orthorhombic Mg2PdPt (Cmmm) was studied in DFT (r2SCAN) (remark: metallic, and in good metals electrons carry most of the heat), where its PBEsol Wiedemann-Franz electronic thermal conductivity κel at 300 K equals 250 W m⁻¹ K⁻¹, its K/G equals 2.19, its longitudinal sound velocity vL equals 4.57 km/s, its shear wave velocity equals 2.43 km/s, its Debye velocity equals 2.72 km/s, its Debye temperature θD equals 324 K and its minimal lattice thermal conductivity (k_min) equals 0.84 W m⁻¹ K⁻¹.
Within DFT (r2SCAN), hexagonal Co3SnGe2 (P6/mmm) (remark: metallic, and in good metals electrons carry most of the heat) is found to have an electronic thermal conductivity from the Wiedemann–Franz law at 300 K of 82 W m⁻¹ K⁻¹, a K/G of 1.69, a longitudinal sound velocity vL of 5.95 km/s, a shear wave velocity of 3.42 km/s, a Debye velocity of 3.80 km/s, a Debye temperature θD of 466 K and a minimal lattice thermal conductivity (k_min) of 1.2 W m⁻¹ K⁻¹.
Ca2ZnSi (Amm2) was studied in DFT (r2SCAN) (remark: metallic, and in good metals electrons carry most of the heat), where its electronic thermal conductivity from the Wiedemann–Franz law at 300 K equals 21 W m⁻¹ K⁻¹, its K/G equals 1.41, its longitudinal sound velocity vL equals 5.52 km/s, its shear wave velocity equals 3.34 km/s, its Debye velocity equals 3.69 km/s, its Debye temperature θD equals 375 K and its minimal lattice thermal conductivity (k_min) equals 0.79 W m⁻¹ K⁻¹.
Nb4InAlC2 (P-6m2) was studied in DFT (r2SCAN) (remark: metallic, and in good metals electrons carry most of the heat), where its electronic thermal conductivity from the Wiedemann–Franz law at 300 K equals 31 W m⁻¹ K⁻¹, its K/G equals 1.57, its longitudinal sound velocity vL equals 6.65 km/s, its shear wave velocity equals 3.90 km/s, its Debye velocity equals 4.32 km/s, its Debye temperature θD equals 520 K and its minimal lattice thermal conductivity (k_min) equals 1.3 W m⁻¹ K⁻¹.
rock-salt ScO was studied in DFT (r2SCAN) (remark: metallic, and in good metals electrons carry most of the heat), where its PBEsol Wiedemann-Franz electronic thermal conductivity κel at 300 K equals 31 W m⁻¹ K⁻¹, its K/G equals 1.76, its longitudinal sound velocity vL equals 8.57 km/s, its shear wave velocity equals 4.87 km/s, its Debye velocity equals 5.41 km/s, its Debye temperature θD equals 725 K and its minimal lattice thermal conductivity (k_min) equals 2.1 W m⁻¹ K⁻¹.
Within DFT (r2SCAN), VSn (I4/mmm) (remark: metallic, and in good metals electrons carry most of the heat) is found to have an electronic thermal conductivity from the Wiedemann–Franz law at 300 K of 13 W m⁻¹ K⁻¹, a K/G of 1.46, a longitudinal sound velocity vL of 4.82 km/s, a shear wave velocity of 2.88 km/s, a Debye velocity of 3.19 km/s, a Debye temperature θD of 352 K and a minimal lattice thermal conductivity (k_min) of 0.81 W m⁻¹ K⁻¹.
Within DFT (r2SCAN), Nb5Pd4As4 (I4/m) (remark: metallic, and in good metals electrons carry most of the heat) is found to have a PBEsol Wiedemann-Franz electronic thermal conductivity κel at 300 K of 8.3 W m⁻¹ K⁻¹, a K/G of 2.98, a longitudinal sound velocity vL of 5.28 km/s, a shear wave velocity of 2.54 km/s, a Debye velocity of 2.86 km/s, a Debye temperature θD of 336 K and a minimal lattice thermal conductivity (k_min) of 0.90 W m⁻¹ K⁻¹.
cubic perovskite BaNbO3 (Pm-3m) was studied in DFT (r2SCAN) (remark: metallic, and in good metals electrons carry most of the heat), where its electronic thermal conductivity from the Wiedemann–Franz law at 300 K equals 74 W m⁻¹ K⁻¹, its K/G equals 1.87, its longitudinal sound velocity vL equals 6.88 km/s, its shear wave velocity equals 3.85 km/s, its Debye velocity equals 4.28 km/s, its Debye temperature θD equals 532 K and its minimal lattice thermal conductivity (k_min) equals 1.4 W m⁻¹ K⁻¹.
monoclinic Cu4AuAl (C2/m) was studied in DFT (r2SCAN) (remark: metallic, and in good metals electrons carry most of the heat), where its electronic thermal conductivity from the Wiedemann–Franz law at 300 K equals 150 W m⁻¹ K⁻¹, its K/G equals 3.45, its longitudinal sound velocity vL equals 4.58 km/s, its shear wave velocity equals 2.09 km/s, its Debye velocity equals 2.36 km/s, its Debye temperature θD equals 299 K and its minimal lattice thermal conductivity (k_min) equals 0.88 W m⁻¹ K⁻¹.
YPd5Ga (P4/mmm) was studied in DFT (r2SCAN) (remark: metallic, and in good metals electrons carry most of the heat), where its electronic thermal conductivity from the Wiedemann–Franz law at 300 K equals 80 W m⁻¹ K⁻¹, its K/G equals 2.88, its longitudinal sound velocity vL equals 4.59 km/s, its shear wave velocity equals 2.23 km/s, its Debye velocity equals 2.51 km/s, its Debye temperature θD equals 292 K and its minimal lattice thermal conductivity (k_min) equals 0.77 W m⁻¹ K⁻¹.
Within DFT (r2SCAN), monoclinic Ba2Ag3In (Cm) (remark: metallic, and in good metals electrons carry most of the heat) is found to have an electronic thermal conductivity from the Wiedemann–Franz law at 300 K of 10 W m⁻¹ K⁻¹, a K/G of 2.75, a longitudinal sound velocity vL of 2.74 km/s, a shear wave velocity of 1.36 km/s, a Debye velocity of 1.52 km/s, a Debye temperature θD of 147 K and a minimal lattice thermal conductivity (k_min) of 0.32 W m⁻¹ K⁻¹.
Within DFT (r2SCAN), Heusler Ru2MnGa (remark: metallic, and in good metals electrons carry most of the heat) is found to have a PBEsol Wiedemann-Franz electronic thermal conductivity κel at 300 K of 23 W m⁻¹ K⁻¹, a K/G of 1.71, a longitudinal sound velocity vL of 6.25 km/s, a shear wave velocity of 3.58 km/s, a Debye velocity of 3.98 km/s, a Debye temperature θD of 501 K and a minimal lattice thermal conductivity (k_min) of 1.3 W m⁻¹ K⁻¹.